DFT results

Within HSE06 on r2SCAN geometries, a Zn atom (bonded to 4 O at 1.91 to 2.03 Å) in a-InGaZnO4 obtained at a quenching rate of 270 K ps⁻¹ (pristine, quenched model 6) (remark: such values missed their lab check; a learned potential made the glass) is found to have a C_Q (e²qQ/h) of ⁶⁷Zn of 14.0 MHz.